Simulation summary

With HISS, we obtain for Pb2Ba2SbSe2Br (I4/mmm) (remark: doubtful: the cell and its end members may not have kept one structure) a mixing enthalpy with respect to I4/mmm Ba4SbSe2Br and I4/mmm Pb4SbSe2Br of 16.39 meV per atom.